Calculated properties

## MgHg4Te5 (R3m), (11-23) surface
r2SCAN+rVV10 results
surface formation energy: 0.34 J m⁻²

## CsBiMnCl6 (P312), (11-22) slab
r2SCAN+U+rVV10 results
surface formation energy: 0.20 J m⁻²

## SrAl(BO3)F2 (P-62c), (11-24) slab
r2SCAN meta-GGA results
surface formation energy: 0.85 J m⁻²

## Sc2Te (Pnma), (100) slab
r2SCAN+rVV10 results
surface formation energy: 0.99 J m⁻²

## Nb2Ni3Ga (P6_3/mmc), (11-23) slab
r2SCAN meta-GGA results
surface formation energy: 2.44 J m⁻²

## ordered GaAs0.75P0.25 (P-43m), (311) slab
r2SCAN meta-GGA results
surface formation energy: 0.95 J m⁻²

## Sr2HfO4 (P42/ncm), (100) surface
r2SCAN meta-GGA results
surface formation energy: 1.13 J m⁻²

## BaSrCaWO6 (Cm), (110) surface
r2SCAN+rVV10 results
surface formation energy: 1.34 J m⁻²

## Ba3Er4O9 (R32), (01-15) surface
r2SCAN meta-GGA results
surface formation energy: 1.09 J m⁻²

## Ti4AlC3 (P63/mmc), (10-11) surface
r2SCAN meta-GGA results
surface formation energy: 2.32 J m⁻²

## silver cobalt oxide (AgCoO2) (P6_3/mmc), (20-21) slab, treated as non-magnetic
r2SCAN+U results
remark: may be polar
surface formation energy: 1.43 J m⁻²

## Nb3Pd (Cmmm), (112) surface
r2SCAN meta-GGA results
surface formation energy: 2.20 J m⁻²